Calculated properties

HSE06 on r2SCAN geometries gives a Ga atom (bonded to 4 O; 3.82 Å from the defect) at interstitial H (charge -1; as H on metal; nearest metals Ga at 1.6 Å, In at 2.5 Å, Zn at 3.3 Å, Zn at 3.3 Å and In at 3.3 Å) in non-crystalline In–Ga–Zn oxide with [In]:[Ga]:[Zn] = 2:2:1 (remark: such values missed their lab check; a learned potential made the glass; usually not the lowest form at this charge) a C_Q (e²qQ/h) of ⁷¹Ga of -17.6 MHz.
transition-state theory on r2SCAN+rVV10 gives the reaction OH* + benzotriazole → C6H4N3* + H2O on amorphous HfO2 with 6.7×10¹⁴ OH/cm² (1.19 nm² cell, gas at 10 Pa) (remark: this method missed its lab check on sticking probabilities; a lower path may exist; one patch of a glass that a learned potential made; other bonds change too; the product can fall back, so it assumes a further step that takes 1 s) a log₁₀ of the net reaction rate per surface site (s⁻¹) at 150 °C, side reactions ignored of -3.4, a log₁₀ of the net reaction rate per surface site (s⁻¹) at 250 °C, side reactions ignored of -2.8, a log₁₀ of the net reaction rate per surface site (s⁻¹) at 350 °C, side reactions ignored of -2.3 and a log₁₀ of the net reaction rate per surface site (s⁻¹) at 450 °C, side reactions ignored of -1.6.